## clean RuAl(110) surface, C atom (bonded to H, C and S, and to Ru of the surface; one of 2 alike) of intact adsorbed thiophene, coverage 1.00 per nm²
RPBE ΔSCF on r2SCAN+rVV10 geometries results
remark: not checked against measurements; at best metastable, as a reacted form is lower
core-level C 1s binding-energy shift (relative to C bonded to H, C and S in gaseous thiophene, after adding the adsorbate-free surface's work function): -1.77 eV

## α-quartz SiO2 (P3221), C on Si's site next to Sn on Si's site, charge 0, atom: C with 4 O at 1.39 to 1.40 Å, part of the defect
PBEsol ΔSCF on r2SCAN geometries results
remark: such values missed their lab check
C 1s XPS chemical shift vs. C on the Si site (q = 0): -0.36 eV

## adsorbate-free Rh(111), C atom (in CH3Zn; bonded to 3 H and Zn) of reacted ZnMe2 (split into CH3Zn (on Rh) and CH3 (on Rh)), coverage 1.01 per nm²
PBEsol ΔSCF on r2SCAN+rVV10 geometries results
remark: not checked against measurements; other products may be lower; a charge-transfer final state, so the main line may lie higher
core-level C 1s binding-energy shift (relative to C bonded to 3 H and Zn in gaseous ZnMe2, after adding the adsorbate-free surface's work function): -1.51 eV

## bare Mo(110), C atom (bonded to H and 2 C, and to 3 Mo of the surface) of intact adsorbed Pt(MeCp)Me3, coverage 0.89 per nm²
RPBE ΔSCF on r2SCAN+rVV10 geometries results
remark: not checked against measurements; partly dissociated, with a bond stretched by over 18%
core-level C 1s binding-energy shift (relative to C bonded to H, 2 C and Pt in gaseous Pt(MeCp)Me3, 1.41, 1.43 and 2.33 Å from its heavy neighbours, after adding the adsorbate-free surface's work function): -1.27 eV

## adsorbate-free Ru(0001), C atom (bonded to 2 H and 2 C; one of 2 alike) of intact adsorbed tricarbonyl(1,3-cyclohexadiene)ruthenium, coverage 0.99 per nm²
RPBE ΔSCF on r2SCAN+rVV10 geometries results
remark: not checked against measurements; at best metastable, as a reacted form is lower; a charge-transfer final state, so the main line may lie higher
core-level C 1s binding-energy shift (relative to C bonded to 2 H and 2 C in gaseous Ru(chd)(CO)3, after adding the adsorbate-free surface's work function): -0.91 eV

## sapphire (alumina), C replacing Al neighboring Si replacing Al (C_Al–Si_Al), charge +2, atom: C with 3 O at 1.30 Å, part of the defect
r2SCAN ΔSCF results
remark: such values missed their lab check; less sure, as charge may have moved towards the hole
C 1s XPS chemical shift vs. C on the Al site (q = +1): 0.36 eV
C 1s XPS shift due to final-state effects (referenced to carbon substituting for aluminum in the +1 charge state): 0.04 eV

## hydroxylated monoclinic HfO2(-111) surface (2.3 terminal OH/nm², 2.3 bridging OH/nm²), C atom (in C8H25N4Sn; bonded to 3 H and N; one of 8 alike) of reacted Sn(NMe2)4 (turned into C8H25N4Sn (with H from the slab, on Hf and O)), coverage 0.76 per nm²
HSE06 ΔSCF on r2SCAN+rVV10 geometries results
remark: not checked against measurements; other products may be lower
C 1s BE shift vs. C bonded to 3 H and N in Sn(NMe2)4(g): -0.36 eV

## H/Si(100)-(2×1) (1 ML, one H per dimer atom), C atom (in CH3; bonded to 3 H, and to Si of the surface) of reacted GaMe3 (split into C2H6Ga (on Si) and CH3 (on Si)), coverage 0.85 per nm²
r2SCAN ΔSCF on r2SCAN+rVV10 geometries results
remark: not checked against measurements; other products may be lower
C 1s XPS chemical shift vs. gas-phase Ga(CH3)3 (C bonded to 3 H and Ga): -0.49 eV
initial-state part of the C 1s shift (relative to C bonded to 3 H and Ga in gaseous GaMe3): 1.34 eV
final-state (screening) part of the C 1s shift (relative to C bonded to 3 H and Ga in gaseous GaMe3): -1.83 eV

## adsorbate-free Co(0001), C atom (bonded to H, O and 2 C) of intact adsorbed iPrOH, coverage 1.19 per nm²
PBEsol ΔSCF on r2SCAN+rVV10 geometries results
remark: not checked against measurements
core-level C 1s binding-energy shift (relative to C bonded to H, O and 2 C in gaseous iPrOH, after adding the adsorbate-free surface's work function): -0.90 eV

## fully oxygen-covered TiN(111), with the O adatoms extending the N sublattice and a third of them carrying H, C atom (bonded to 2 C and O) of intact adsorbed hexafluoroacetylacetone (enol), coverage 1.08 per nm²
r2SCAN ΔSCF on r2SCAN+rVV10 geometries results
remark: not checked against measurements; an idealized termination; a bond of the surface opens
core-level C 1s binding-energy shift (relative to C bonded to O and 2 C in gaseous Hhfac, 1.31, 1.36 and 1.52 Å from its heavy neighbours, after adding the adsorbate-free surface's work function): -4.72 eV
initial-state part of the C 1s shift (relative to C bonded to O and 2 C in gaseous Hhfac, 1.31, 1.36 and 1.52 Å from its heavy neighbours, after adding the adsorbate-free surface's work function): -2.48 eV
final-state (screening) part of the C 1s shift (relative to C bonded to O and 2 C in gaseous Hhfac, 1.31, 1.36 and 1.52 Å from its heavy neighbours, after adding the adsorbate-free surface's work function): -2.24 eV

## O-covered Ir(111) (0.25 ML, fcc sites, 2×2), C atom (bonded to 3 H and N; C-N 1.45 Å; one of 4 alike) of intact adsorbed ZrCp(NMe2)3, coverage 0.98 per nm²
RPBE ΔSCF on r2SCAN+rVV10 geometries results
remark: not checked against measurements; the hole is probably overscreened in this small cell; a charge-transfer final state, so the main line may lie higher
C 1s core-level shift with respect to C bound to 3 H and N in gaseous ZrCp(NMe2)3 after adding the adsorbate-free surface's work function: 0.33 eV